First-principles data

Compound & Functional & m$_e$* [m₀] \\
\hline
orthorhombic germanium monosulfide & r²SCAN+rVV10 & 0.29 \\